{"compound": "BaNd₂CoO₅", "space_group": "Immm", "method": "r2SCAN+U", "largest spin moment within a sphere without 4f moments [μB]": 2.47}
{"compound": "TmCo₅P₃", "space_group": "Pnma", "method": "r2SCAN meta-GGA", "largest spin moment within a sphere without 4f moments [μB]": 1.39, "best other order less best altermagnet [meV per magnetic atom]": -1.5}
{"compound": "BaHoFe2O5", "space_group": "Pmma", "method": "r2SCAN+U", "largest spin moment within a sphere without 4f moments [μB]": 3.73}
{"compound": "ErFe5P3", "space_group": "Pnma", "method": "r2SCAN meta-GGA", "largest spin moment within a sphere without 4f moments [μB]": 2.89, "mean spin splitting in the top 1 eV of filled states [eV]": 0.023, "mean spin splitting in the bottom 1 eV of empty states [eV]": 0.015, "largest spin polarisation of a current [%]": 9, "best other order less best altermagnet [meV per magnetic atom]": 26}
{"compound": "Sm₃IrO₇", "space_group": "Pm", "method": "r2SCAN meta-GGA", "largest spin moment within a sphere without 4f moments [μB]": 0.80, "mean spin splitting in the top 1 eV of filled states [eV]": 0.013, "mean spin splitting in the bottom 1 eV of empty states [eV]": 0.007, "best other order less best altermagnet [meV per magnetic atom]": -2.2}
{"compound": "Ho₆Co₂Al", "space_group": "Immm", "method": "r2SCAN meta-GGA", "largest spin moment within a sphere without 4f moments [μB]": 0.72}
{"compound": "Tm2FeC4", "space_group": "Ibam", "method": "r2SCAN meta-GGA", "largest spin moment within a sphere without 4f moments [μB]": 0.48}
{"compound": "DyCoGa", "space_group": "Pnma", "method": "r2SCAN meta-GGA", "largest spin moment within a sphere without 4f moments [μB]": 1.42, "mean spin splitting in the top 1 eV of filled states [eV]": 0.044, "mean spin splitting in the bottom 1 eV of empty states [eV]": 0.062, "largest spin polarisation of a current [%]": 16, "best other order less best altermagnet [meV per magnetic atom]": 19}
{"compound": "NdMnSbO", "space_group": "P4/nmm", "method": "r2SCAN meta-GGA", "largest spin moment within a sphere without 4f moments [μB]": 4.04}
{"compound": "zircon-type NdCrO₄", "method": "r2SCAN+U", "largest spin moment within a sphere without 4f moments [μB]": 0.75}
{"compound": "Tm₃Mn₃Ga₂Si", "space_group": "P-62m", "method": "r2SCAN meta-GGA", "largest spin moment within a sphere without 4f moments [μB]": 3.79}
{"compound": "ErMn₄Al₈", "space_group": "I4/mmm", "method": "r2SCAN meta-GGA", "largest spin moment within a sphere without 4f moments [μB]": 2.71, "best other order less best altermagnet [meV per magnetic atom]": -70}
{"compound": "Pr2CoTiO6", "space_group": "P21/c", "method": "r2SCAN+U", "largest spin moment within a sphere without 4f moments [μB]": 2.60, "best other order less best altermagnet [meV per magnetic atom]": -4.1}
{"compound": "Dy₂Ru₂O₇", "space_group": "Fd-3m", "method": "r2SCAN meta-GGA", "largest spin moment within a sphere without 4f moments [μB]": 1.17}
{"compound": "NdCo₂Ge₂", "space_group": "I4/mmm", "method": "r2SCAN meta-GGA", "largest spin moment within a sphere without 4f moments [μB]": 1.09}
{"compound": "Dy₂Mn₃Cu₉P₇", "space_group": "P-6", "method": "r2SCAN meta-GGA", "largest spin moment within a sphere without 4f moments [μB]": 3.93}